Crystal	Functional	Remark	Activation energy including any defect formation (along [1-100]) [eV]	Activation energy including any defect formation (along [11-2-2]) [eV]	Activation energy in the easiest direction minus the bulk's [eV]	Activation energy in the easiest direction minus the bulk's, plus the segregation energy [eV]
B diffusing along the (11-23)[1-100] STGB of hcp Ru	RPBE	the same calculation in r2SCAN missed its lab check	1.21	1.49	-0.46	-2.39